Computed values

According to PBE+D3(BJ), AlB7N8 (P-6m2) has a formation energy per atom of -0.9 eV per atom.
At the Stillinger-Weber (force field) level, CdHgTe$_{3}$Zn (#44) (-1.5% equibiaxial strain in (001)) shows an elastic strain energy of 2.942 meV atom⁻¹ and a mean in-plane stress (negative in compression) of -0.988 GPa.
At the SevenNet-0 (machine-learned potential) level, SnSi2O6 (C2) shows an atomic volume of 15 Å^3/atom.
At the PET-OMat-S (machine-learned potential) level, GeFe2O4 (Fd-3m) (+1.5% biaxial strain in the (111) plane, other dimensions held) shows an elastic strain energy of 5.473 meV atom⁻¹ and a mean in-plane stress (negative in compression) of 5.071 GPa.